Computed values

[r²SCAN] trigonal ordered CaZn2S2.5Se0.5 (space group P3m1): average electron effective mass = 0.22 m_e
[GAM] CaTlO6Cl (space group P312): atomic volume = 13.2 Å3/atom
[GGA-PBEsol] tetragonal tripotassium vanadate (space group I-42m), biaxially strained by -2% in the (001) plane (remark: without LO-TO splitting): top zone-centre optical mode = 819 cm-1
[PET-MAD-S 1.6 (machine-learned potential)] monoclinic La4Te2Se2H3F (space group Cm): heat of formation = -2.00 eV/atom